Calculated properties

We ran PBEsol on rescaled r²SCAN geometries on a free-standing 1.12 nm thick (110) film of W (Im-3m) (5 atomic layers, with 7 N atoms/nm² adsorbed in an ordered layer on the top face) (remark: this method missed its lab check on elements' work functions) and found that its average work function of the top and bottom surfaces is 5.27 eV.

We ran rev-vdW-DF2 on the elementary step Si3H8* ⟶ SiH3SiH2* + SiH3* on NbSi2(10-12) (Si termination) precovered with 7.8 CH3/nm² (in-plane cell area 1.53 nm²) (remark: this method missed its lab check on clean surfaces' barriers; the saddle has no imaginary mode on a rigid slab; the surface itself rearranges; the layer rearranges into a higher form than its reference, and a lower one may exist; may include a further rebuilding of the surface; it binds differently on the clean surface; the clean surface's value is doubtful; further bonds break past the saddle) and found that its transition-state destabilization relative to the clean surface, both energies referenced to the gas (positive = less stable) is 2.21 eV.

We ran transition-state theory on rev-vdW-DF2 with r²SCAN+rVV10's prefactor on a single copper adatom supported on monolayer ZrS2 in the 1T phase (remark: the same calculation in r2SCAN+rVV10 missed its lab check on barriers) and found that its adatom hop rate per path along the easy diffusion direction at 25 °C is 6000 s⁻¹, its adatom hop rate per path along the easy diffusion direction at 100 °C is 350000 s⁻¹, its adatom hop rate per path along the easy diffusion direction at 250 °C is 3.5e+07 s⁻¹ and its adatom hop rate per path along the easy diffusion direction at 400 °C is 4.5e+08 s⁻¹.

We ran r²SCAN+rVV10//rev-vdW-DF2 on the CH3Cl adsorbate on the Al/Ru-terminated RuAl(110) facet (remark: the same calculation in rev-vdW-DF2 missed its lab check on binding energies; the slab's lower magnetic state isn't used) and found that its harmonic Gibbs free energy of adsorption at 10 Pa and 200 °C is 0.30 eV, its harmonic Gibbs free energy of adsorption at 10 Pa and 300 °C is 0.52 eV and its harmonic Gibbs free energy of adsorption at 10 Pa and 400 °C is 0.73 eV.

When the recoil ejection of SiBr3 from the surface of initially bare Si(100), with buckled dimers (p(2×2)), then modified (added Br: 8.5 per nm²) (kick along the outward normal to the group SiBr3 as a whole, which has 1 Si-Si bond to the surface and whose Si lies 1.48 Å below the highest atom, 1.18 nm² cell at 0 K) is calculated with PBEsol on r²SCAN geometries (remark: the same calculation in r2SCAN missed its lab check on differences between elements' cohesive energies), the energy to remove a neutral SiBr3 fragment to infinity without any relaxation is 2.53 eV.

We ran r2SCAN on (0001) cleavage with Co replacing Ru atoms at the fracture plane in hexagonal Ru (#194) (Co coverage 3.95 atoms nm⁻² or 1 per 4 primitive 1×1 cells, no net cell charge, cleavage through a 2.13 Å interlayer gap) (remark: this method missed its lab check) and found that its E_seg per Co atom (bulk → relaxed cleavage surface, negative values weaken cohesion) is -0.45 eV and its relative shift of the relaxed separation work from the pure-crystal value is -5.0 %.

We ran HSE06-D3(BJ)//r²SCAN+rVV10 with a CCSD(T) cluster correction on the reaction H(g) + H* → H2(g) (abstraction by a radical) at a surface Sn atom next to Ge on Ge(001)-2x1:H (A = 2.56 nm² per surface cell) (remark: not checked against measurements) and found that its reaction energy from separated reactants to separated products is -1.77 eV, its pre-desorption reaction energy, from separated reactants to adsorbed products is -1.79 eV and its energy of desorption of the gaseous product is 0.02 eV.

We ran PBEsol on the band of the symmetric C-H stretch of CH2 bonded to C and O (3 modes per cell) at the reacting site after the step O-H* + Hf(OEt)4 → O-Hf(OEt)3* + EtOH on hydroxylated (101) face of α-cristobalite SiO2 with 4.9 OH nm⁻² present as single silanols (in-plane cell area of 1.6 nm²) (remark: not checked against measurements; the product may have lower forms) and found that its integrated IR absorption intensity per cell, polarised along the surface normal is 100 km/mol.

We ran rev-vdW-DF2 on the reaction NiCl2* → NiCl* + Cl* on Ni-terminated δ-Ni2Si(100) (axes b < a < c) precovered with 3.8 N(CH3)2 per nm² (1.05 nm² cell) (remark: this method puts whole depositions too far uphill; the surface itself rearranges; the layer rearranges into a higher form than its reference, and a lower one may exist) and found that its reaction energy with each species adsorbed separately is -0.42 eV.

When In migration by the vacancy mechanism in PtAl2 (Fm-3m) (on Al's site, paired with a vacancy of Al) is calculated with PBEsol on r²SCAN geometries (remark: not checked against measurements; activation energies built on it missed their lab check), the migration barrier in all three dimensions is 0.93 eV and the energy of the highest solute–vacancy exchange transition state above the lowest-energy solute–vacancy pair is 0.69 eV.

We ran binary-encounter-Bethe (BEB) theory on G0W0 levels//ωB97X-D3(BJ) on gaseous Hf(OiPr)3 (name: triisopropoxohafnium) (remark: not checked against measurements) and found that its total ionisation cross section σ_ion for 8 eV electrons is 0.542 Å², its total ionisation cross section σ_ion for 10 eV electrons is 1.03 Å², its total ionisation cross section σ_ion for 12 eV electrons is 2.34 Å², its total ionisation cross section σ_ion for 15 eV electrons is 5.83 Å², its total ionisation cross section σ_ion for 20 eV electrons is 13.9 Å² and its total ionisation cross section σ_ion for 30 eV electrons is 25.5 Å².

We ran r²SCAN on HSE06 geometries on Nb on the Al site (Nb_{Al}) in α-Al2O3 (#167) (charge 0, spin 1, about C3 symmetry, nucleus: O with 3 Al at 1.84 to 2.01 Å and 1 Nb at 2.12 Å, 2.12 Å from the atom with the most spin, mean of 3 alike) (remark: in a test radical the isotropic part was over 25% off the all-electron value) and found that its ¹⁷O A_iso is -3.68 MHz and its ¹⁷O dipolar hyperfine coupling T (A∥ = a_iso + 2T) is -1.24 MHz.